First-principles data

When the initial uptake of bis(ethylcyclopentadienyl)ruthenium after the inhibitor trimethoxy(phenyl)silane (100 Pa; a full layer wherever it stays) on uncovered TiN(100) vs. amorphous Si3N4 functionalized with NH2 at 4.3/nm² and NH at 4.3/nm² (precursor pressure at the surface 10 Pa) is calculated with transition-state theory on optB88-vdW//r2SCAN+rVV10 (no better than guessing on published processes) (remark: r2SCAN+rVV10 missed its lab check on sticking probabilities; first steps on ideal surfaces, not a film's selectivity; one patch of a glass that a learned potential made; the limits are for a further step that takes 1 s or no time; the slab has a lower form; this approach missed its lab check on selectivity; uptake on Si3N4 is rough; uptake on TiN(100) may be too low), the lower limit of lg(r_TiN(100)/r_Si3N4) at 250 °C is 11.6, the lower limit of lg(r_TiN(100)/r_Si3N4) at 350 °C is 9.8, the upper bound of the log10 uptake-rate ratio of TiN(100) to Si3N4 at 250 °C is 13.9 and the upper bound of the log10 uptake-rate ratio of TiN(100) to Si3N4 at 350 °C is 11.8.
We ran harmonic transition-state theory on r2SCAN+rVV10//rev-vdW-DF2 on the reaction CCCCHO* → CCCCO* + H* on Mo(110) (remark: the same calculation in rev-vdW-DF2 missed its lab check on barriers) and found that its decadic logarithm of the forward rate coefficient in s⁻¹ at 200 °C is 1.2, its decadic logarithm of the forward rate coefficient in s⁻¹ at 300 °C is 3.4, its decadic logarithm of the forward rate coefficient in s⁻¹ at 400 °C is 4.9 and its log10 of the reverse rate constant in s⁻¹ at 300 °C, per site at unit coverages is 4.7.
When an In atom (bonded to 5 O at 2.01 to 2.48 Å) in amorphous InGaZnO4 of low density (5.24 g/cm³) (defect-free, quenched sample 6) is calculated with r2SCAN with semicore states (remark: such values missed their lab check, which had only other elements; a learned potential made the glass), the ¹¹⁵In C_Q is 436 MHz.
When OsY3 (Pnma, #62) (after r2SCAN structural relaxation, unit cell with c < a < b) is calculated with r2SCAN + spin-orbit coupling + Boltzmann transport with a constant mean free path (remark: the same calculation in r2SCAN missed its lab check), the ordinary R_H (B ∥ a, B → 0, 295 K) is -9.31 ×10⁻¹⁰ m³/C, the ordinary Hall coefficient for B ∥ b and ω_cτ ≪ 1 at 295 K (R_H < 0 for electrons) is -15.6 ×10⁻¹⁰ m³/C, the initial slope dρ_H/dB of the ordinary Hall resistivity at 295 K for B ∥ c (negative if electron-like) is -2.90 ×10⁻¹⁰ m³/C and the ordinary R_H at 295 K (low-field limit, directional average, negative if electron-like) is -9.28 ×10⁻¹⁰ m³/C.